non-crystalline Ga2O3, Ga atom (neighbours O at 1.93, 1.94, 2.00 and 2.05 Å; H at 1.65 Å; nearest metal Ga at 2.96 Å; 1.65 Å from the defect) at an O vacancy holding one H (charge +1; as H on metal; the missing O was bonded to 3 Ga; nearest metals Ga at 1.7 Å, Ga at 1.8 Å, Ga at 2.4 Å, Ga at 3.0 Å and Ga at 3.1 Å) / r2SCAN ΔSCF (remark: not checked against measurements; a learned potential made the glass; includes a lasting rearrangement of the glass; without the cell's charged background, about 0.2 eV higher per unit of positive charge) / gallium 2p core-level binding energy minus its mean value in the film without defects: 0.23 eV